Crystal & System & Theory & Remark & Bader effective charge of the Mg being attacked [e] & q$_{Bader}$(leaving O) [e] \\
\hline
amorphous MgSiO$_{3}$ network & reaction Mg-O + H2 → Mg-H + H-O of one molecule with one Mg-O bond, at one 2.02 Å bond picked for a low product, with the attacked Mg bonded to 5 O, and the leaving O to 1 Si and 2 Mg at angles of 91° and 137° to the bond, before the molecule comes & r2SCAN+rVV10 & a learned potential made the glass & 1.72 & -1.63 \\